DFT results

compound, symmetry, system, functional, remark, result
Cd2SSe, "Cm, no. 8", -, DFT (PBE), -, mean atomic volume 27.9 Å^3/atom
HfTa2NbC4, "Cmmm, no. 65", -, revPBE, -, N(E) within ~0.4 eV of E_F 0.304 states/eV per atom
KAg, "P4/mmm, no. 123", -, DFT (PBE), -, mean atomic volume 35.2 Å^3/atom
HgZnSSe, "R3m, no. 160", "(11-20) face, 16.3 Å thick film", HSE06 hybrid DFT, -, VBM depth below vacuum 6.19 eV
AgI, "Fm-3m, no. 225", "(110) face, 10.6 Å thick film", PET-MAD-S 1.6 (machine-learned potential), -, surface energy σ 0.27 J/m²
Ti3MoN2, Imm2, "(010) surface, 6.2 Å film", PET-MAD-S 1.6 (machine-learned potential), -, surface energy σ 2.27 J/m²
HfNF, F-43m, "(110) surface, 16.3 Å film", PW91, -, VBM depth below vacuum 4.97 eV
MgHgZnTe3, "P3m1, no. 156", -, PET-MAD-S 1.6 (machine-learned potential), without LO-TO splitting, highest Γ-point phonon frequency 273 cm-1
Mg2SnP2, "P-4m2, no. 115", -, BLYP, -, mean atomic volume 23.2 Å^3/atom
HfZrO4, "I41/a, no. 88", -, SevenNet-l3i5+D3(BJ) (machine-learned potential), -, E_f -3.48 eV per atom
Ga4SbAs3, P-43m, -, PET-OMat-S (machine-learned potential), -, E_f -0.26 eV per atom
fluorite-type NiSi2, -, -, RPBE, -, N(E) within ~0.4 eV of E_F 0.272 states/eV per atom